First-principles data

Crystal; Symmetry; System; Theory; Cell spin magnetic moment [Bohr magnetons]; Maximum site-projected spin moment [Bohr magnetons]
ilmenite-type CuVO₃; R-3, no. 148; Ir substituting for Cu, 1 of 8 replaced; r²SCAN+D3(BJ)-ATM; 2; 0.696
monoclinic Mg₂CdZn₂O₅; C2, no. 5; neutral Zn vacancy, supercell size: 30 atoms; r²SCAN+D3(BJ)-ATM; 2; 0.385
Tl2Se2O5; P1; neutral Tl vacancy (5-fold site), 27-atom cell; HLE16; 0.999; 0.365
rhombohedral NaGdSe₂; R-3m, no. 166; S substituting for Se, 25% S doping; r2SCAN; 14; 7.019